Simulation summary

According to r2SCAN + SOC, Cr3Te2S2 (C2/m) has a μ_orb of Te (spins ∥ [−0.04 0 1]) of 0.025 μ_B and a μ_orb of Te (spins ∥ b) of 0.024 μ_B.
According to r²SCAN, BaSrAuSi3 (Fmmm) has a Vzz(Au) of 42.8 ×10²¹ V/m², an EFG asymmetry parameter η at the Au site of 0.03, an Au quadrupolar coupling constant CQ (absolute value) of 566 MHz and a highest Au NQR frequency of 283 MHz.
According to r²SCAN, Sr₄Mg₃Ir₂ (No. 12) has a Vzz(Ir) of 12.2 ×10²¹ V/m², an EFG asymmetry parameter η at the Ir site of 0.92, an Ir quadrupolar coupling constant CQ (absolute value) of 241 MHz and a highest Ir NQR frequency of 136 MHz.
At the r2SCAN+rVV10 level, Ba₂HgBr₆ (No. 14) shows a Vzz(Hg) of -22.2 ×10²¹ V/m² and an EFG asymmetry parameter η at the Hg site of 0.57.
According to r2SCAN with HSE06 band edges, the Zn self-interstitial in Ruddlesden-Popper K₃Zn₂F₇ (defect formation energy minimized over growth conditions) (remark: further charges may be stable) has a defect formation energy ΔHD,q (q = +1, EF = EV) of -0.43 eV.
According to r²SCAN, the Mössbauer hyperfine parameters of 193Ir in Gd₂OsIrP₂O₂ (No. 115) has an Ir Mössbauer ΔEQ of 2.74 mm/s, a Vzz(Ir) of 17.7 ×10²¹ V/m² and an EFG asymmetry parameter η at the Ir site of 0.00.
At the r²SCAN level, YAuSi₂ (No. 63) shows a Vzz(Au) of -8.79 ×10²¹ V/m², an EFG asymmetry parameter η at the Au site of 0.67, an Au quadrupolar coupling constant CQ (absolute value) of 116 MHz and a highest Au NQR frequency of 62.4 MHz.
At the r2SCAN + SOC level, FeNi5 (Cmmm) shows a magnetic anisotropy constant K of 0.16 MJ/m³ and an anisotropy field Ba of 0.33 T.